Calculations on cubic Ni7 Zn1 (Fm-3m, cubic) with r2SCAN yield a net magnetic moment μ of 0.5 μB per atom.